Crystal & Space group & System & Method & Result & lab value \\
\hline
trigonal H$_2$CdO$_2$ & P$\bar{3}$m1, No. 164 & (0001) in-plane biaxial strain of +1% & PBE+D3(BJ) & lattice parameter along the a axis 3.576 angstrom; c lattice constant 4.536 angstrom; mass per unit volume 4.839 g/cm3; mean NN distance 1.242 angstrom; out-of-plane strain normal to (0001) -0.856 % & unstrained H2CdO2 (P-3m1): a = 3.496, c = 4.702 Å, density = 4.79 g/cm³ (given as specific gravity) \\
cubic AlP & - & - & GGA-PBEsol & lattice parameter along the a axis 5.476 angstrom; mass per unit volume 2.344 g/cm3; mean NN distance 2.371 angstrom; average bond length from P to its 4 closest atoms 2.371 angstrom & a = 5.46 Å (cubic), density = 2.4 g/cm³ (cubic, 300 K) \\
D022 NbAl$_3$ & I4/mmm, No. 139 & at 5 GPa & GGA-PBEsol & lattice parameter along the a axis 3.781 angstrom; c lattice constant 8.463 angstrom; mass per unit volume 4.773 g/cm3; mean NN distance 2.673 angstrom; shortest bond length from Al to its first coordination sphere 2.673 angstrom; maximum first-shell bond length around aluminum 2.837 angstrom & NbAl3 (D0_22, I4/mmm) at ambient pressure: a = 3.845, c = 8.601 Å; NbAl3 (tetragonal, I4/mmm) at ambient pressure: density = 4.46 g/cm³ (theoretical density) \\
antifluorite Be$_2$C & - & -0.8% uniaxial strain parallel to [111] & GGA-PBEsol & lattice parameter along the a axis 4.301 angstrom; mass per unit volume 2.507 g/cm3; mean NN distance 1.851 angstrom; shortest bond length from C to its first coordination sphere 1.851 angstrom; maximum first-shell bond length around carbon 1.866 angstrom; average Poisson strain 0.093 % & unstrained Be2C (CaF2 type, Fm-3m): a = 4.33 Å; unstrained Be2C (Fm-3m): density = 2.4 g/cm³ \\